formula & space group & theory & result \\
\hline
Ru$_{2}$Mg$_{2}$Cu$_{3}$KO$_{12}$ & Pn$\bar{3}$ & r2SCAN+U & energy lowering from the most stable collinear to a non-collinear spin structure 0.0 meV per magnetic atom; energy gain of noncollinear order at fixed geometry 0.0 meV per magnetic atom; energy gain of noncoplanar order over the lowest coplanar or collinear state 0.0 meV per magnetic atom; energy lowering from the trial's own spin structure to the most stable one found, whether collinear or non-collinear 0.0 meV per magnetic atom; net moment per magnetic atom from an unconstrained noncollinear calculation 0.00 μB; magnetisation with non-collinear order allowed 0.00 T \\
Fe$_{3}$TeI$_{4}$ & P2$_{1}$3 & r2SCAN+U+rVV10 & energy lowering from the most stable collinear to a non-collinear spin structure 2.3 meV per magnetic atom; energy gain of noncollinear order at fixed geometry 1.8 meV per magnetic atom; energy lowering from the trial's own spin structure to the most stable one found, whether collinear or non-collinear 2.3 meV per magnetic atom; stabilization energy of the lowest collinear or noncollinear state relative to the ferromagnet 38 meV per magnetic atom \\
Fe$_{2}$O$_{5}$P & I4$_{1}$md & r2SCAN+U & energy lowering from the most stable collinear to a non-collinear spin structure 0.0 meV per magnetic atom; energy gain of noncollinear order at fixed geometry 0.0 meV per magnetic atom; energy gain of noncoplanar order over the lowest coplanar or collinear state 0.0 meV per magnetic atom; energy lowering from the trial's own spin structure to the most stable one found, whether collinear or non-collinear 0.0 meV per magnetic atom; net moment per magnetic atom from an unconstrained noncollinear calculation 0.00 μB; magnetisation with non-collinear order allowed 0.00 T \\
Mn2Pd & Cmcm & r²SCAN & energy lowering from the most stable collinear to a non-collinear spin structure 0.0 meV per magnetic atom; energy gain of noncollinear order at fixed geometry 0.0 meV per magnetic atom; energy gain of noncoplanar order over the lowest coplanar or collinear state 0.0 meV per magnetic atom; energy lowering from the trial's own spin structure to the most stable one found, whether collinear or non-collinear 0.0 meV per magnetic atom; net moment per magnetic atom from an unconstrained noncollinear calculation 0.00 μB; magnetisation with non-collinear order allowed 0.00 T \\
Cr$_{3}$Cu$_{2}$TeS$_{4}$ & P6/mmm & LDA & energy lowering from the most stable collinear to a non-collinear spin structure 25.0 meV per magnetic atom; energy gain of noncollinear order at fixed geometry 27.9 meV per magnetic atom; energy gain of noncoplanar order over the lowest coplanar or collinear state 0.0 meV per magnetic atom; energy lowering from the trial's own spin structure to the most stable one found, whether collinear or non-collinear 25.0 meV per magnetic atom; relative spin angle θ for the closest neighbors that are not collinear 120 °; stabilization energy of the lowest collinear or noncollinear state relative to the ferromagnet 138 meV per magnetic atom \\
Os$_{2}$MnB$_{2}$ & P$\bar{3}$m1 & LDA & energy lowering from the most stable collinear to a non-collinear spin structure 15.8 meV per magnetic atom; energy gain of noncollinear order at fixed geometry 15.8 meV per magnetic atom; energy gain of noncoplanar order over the lowest coplanar or collinear state 0.0 meV per magnetic atom; energy lowering from the trial's own spin structure to the most stable one found, whether collinear or non-collinear 98.6 meV per magnetic atom; relative spin angle θ for the closest neighbors that are not collinear 120 °; net moment per magnetic atom from an unconstrained noncollinear calculation 0.00 μB \\